crystal	case	theory	remark	quadrupole coupling C_Q of ²H [MHz]	field-gradient asymmetry η
amorphous InGaZnO4 cooled from the melt at 270 K/ps	H atom (neighbours Zn at 1.80 Å (which has 3 O), Ga at 1.84 Å (4 O), In at 2.13 Å (5 O); nearest O at 2.54 and 2.66 Å) at an O vacancy holding one H (charge +1; as H on metal; the missing O was bonded to 1 In, 1 Ga and 1 Zn; nearest metals Ga at 1.8 Å, Zn at 1.9 Å, In at 2.2 Å, Zn at 3.2 Å and Ga at 3.2 Å)	HSE06 on r²SCAN geometries	such values missed their lab check, which had only other elements; a learned potential made the glass	-0.039	0.58